Computed values

Compound, System, Functional, Remark, Result
polar orthorhombic (Pca21) ZrO2 with Al on 3.12% of the cation sites and Cl on 1.56% of the anion sites, "cell relaxed to zero stress, single Zr31AlO63Cl SQS, all units switched together via the tetragonal structure", DFT-LDA, the same calculation in r2SCAN+rVV10 missed its lab check; real films switch at far lower fields, "homogeneous-switching coercive field from the path's steepest slope, forward 9.8 MV/cm; intrinsic coercive field for backward switching, from the steepest slope of the energy path 7.7 MV/cm"
homogeneous gas-phase protolytic reaction between SiHCl3 and (CH3)3CNH2 producing SiHCl2NHC(CH3)3 and HCl, -, PBE0-D3(BJ)//ωB97X-D3(BJ), -, ΔH_rxn at 298 K 17.2 kJ mol⁻¹